DFT results

* Si–O bond cleavage in the silicon oxynitride cluster model Si(NH2)3-OSiH3 by HF together with H3O⁺ in aqueous solution, 3 further explicit waters, etchant at 1 mol/L, its parts already together, associative path: PBE0-D3(BJ)/SMD//B3LYP-D4 (remark: this method missed its lab check) G(INT4, adduct) − G(separated reactants) at 25 °C -84.3 kJ/mol, free energy of the fifth transition state (hydrogen transfer) with respect to the isolated reactants at 25 °C -72.6 kJ/mol, Gibbs energy change from the separated reactants to the fifth intermediate (adduct) at 25 °C -70.3 kJ/mol, relative free energy of TS6 (Si-O scission, 25 °C, isolated reactants = 0) -63.8 kJ/mol, ΔG of the product complex vs. separated reactants (25 °C) -143.5 kJ/mol
* low-density a-InGaZnO4 (ρ = 5.53 g/cm³), O atom (bonded to 3 In and 1 Zn; 2.65 Å from the defect) at an O vacancy holding one H (charge +1; as H on metal; the missing O was bonded to 3 In and 1 Zn; nearest metals In at 1.8 Å, In at 2.5 Å, In at 2.8 Å, In at 2.9 Å and Zn at 3.0 Å): r²SCAN (remark: such values missed their lab check; a learned potential made the glass; the sign means little, as η is near 1) NQCC C_Q for ¹⁷O -3.09 MHz, ηQ 0.97
* amorphous Ga2O3 (a-Ga2O3), O atom (of a hydroxyl; neighbours Ga at 1.90 Å (which has 4 O), Ga at 2.15 Å (5 O); H at 0.970 Å; 0.97 Å from the defect) at interstitial H (charge +1; as a hydroxyl; nearest metals Ga at 2.4 Å, Ga at 2.6 Å, Ga at 2.6 Å, Ga at 3.1 Å and Ga at 3.4 Å), 1 eV broadening, energy scale calibrated to ZnO's measured peak: LAK with a full core hole on r2SCAN geometries (remark: such values missed their lab check; a learned potential made the glass; includes a lasting rearrangement of the glass) O K-edge absorption onset at a cross section of 0.25 Mb 534.06 eV, centre of gravity of the oxygen K-edge X-ray absorption spectrum over 528–548 eV 539.41 eV, energy of the 1st of 2 peaks in the oxygen K-edge X-ray absorption spectrum 536.1 eV, E_peak (O K-edge XAS, 2nd of 2 peaks) 540.8 eV
* m-ZrO2, N substitutional on O (NO), charge +4, at a 3-fold site of O, C1 symmetry, local vibrational mode: the highest of 2: r²SCAN (remark: its lab check passed, but had no case like this) harmonic vibrational frequency 1118 cm⁻¹, harmonic LVM frequency (defect nitrogen as ¹⁵N instead of ¹⁴N) 1096 cm⁻¹
* TaAs (I41md), free-standing 0.95 nm diameter [110] nanowire, 20 atoms per repeat, as Ta10As10: RPBE on rescaled r2SCAN geometries (remark: this method missed its lab check on elements' work functions; partly reconstructed from the ideal cut; counted from a Fermi level inside its gap) work function 4.21 eV
* ion-pair production in the gas phase (e + MoH2F3 → MoHF3⁺ + H⁻ + e): r2SCAN-D4//ωB97X-D3(BJ) (remark: not checked against measurements) thermochemical reaction threshold ΔE(0 K) 10.45 eV
* cyclo[CH2CH2CH2CHCH]* → cyclo[CH2CH2CHCHCH]* + H* on Ni/Si-terminated NiSi(111): optB88-vdW//rev-vdW-DF2 (remark: not checked against measurements) reaction energy with each species adsorbed separately -0.57 eV
* WCl6 adsorbate on the clean (0001) surface of cobalt, coverage 1.19 per nm², intact: rev-vdW-DF2 (remark: partly dissociated, with a bond stretched by over 18%; at best metastable, as a reacted form is lower in r2SCAN+rVV10) d_min(W_ads-Co_surf) 2.73 Å